DFT results

We ran r2SCAN on Al at the Σ11 (113) symmetric tilt grain boundary about [1-10] in bcc Mo (most stable site, one solute atom per 0.99 nm²) and found that its shortest Al–Mo interatomic distance involving the solute is 2.54 Å, its net atomic charge of the Al solute (Bader) is 1.25 e and its atomic volume of the Al solute (Voronoi) is 14.7 Å³.